First-principles data

DFT (r2SCAN) gives Sr₄PtIn [C2/c] a nearest neighbours (Sr–Pt) of 3.05 Å and a nearest neighbours (Sr–In) of 3.45 Å.
r2SCAN+rVV10 gives NpTe2 [P4/nmm] a magnetisation of 0.52 T and a spin polarisation at Fermi level of 25 %.
DFT (r2SCAN) predicts that LiCuGa₂S₄ [I-4] has a field gradient Vzz (Li) of 0.035 ×10²¹ V/m², a field gradient's asymmetry (Li) of 0.00, a quadrupole coupling size (Li) of 0.034 MHz, a highest NQR line (Li) of 0.017 MHz, a field gradient Vzz (Cu) of 1.51 ×10²¹ V/m² and a field gradient's asymmetry (Cu) of 0.00.
DFT (r2SCAN) predicts that Cs₂NaRuF₆ [Fm-3m] has a mean Bader charge (Cs) of 0.92 e, a mean Bader charge (Na) of 0.92 e, a mean Bader charge (Ru) of 1.77 e and a mean Bader charge (F) of -0.75 e.
r2SCAN+rVV10 shifted to the HSE06 gap predicts that CeAg₂CuCl₈ [P-1] has a refractive index at 589 nm (at 45° from a) of 1.99, a refractive index at 589 nm (at 23° from c) of 2.21 and a refractive index at 589 nm (at 48° from b) of 2.93.
DFT (r2SCAN) predicts that Ni₂Pt₅Ga [Pbam] has a formation energy of -0.28 eV per atom.
DFT (r2SCAN) predicts that Na₄Sc₃PaSe₈ [R-3m] has a sizes of spin moments (with spin-orbit coupling, Pa) of 0.97 μB and a net spin moment (with spin-orbit coupling) of 0.00 μB per formula unit.
r2SCAN+rVV10 predicts that C20H15NO [P-1] has a distance to the next valence band of 0.12 eV.